Calculated properties

DFT-LDA run on C15 PuRh2, Pd-for-Rh substitution (PdRh), 1 out of 16 finished: density of states within about 0.4 eV of the Fermi level = 2.189 states/eV per atom, spin polarisation near the Fermi level = 74.43 %, net spin moment of the cell = 38.39 μB, largest spin moment on one atom = 4.699 μB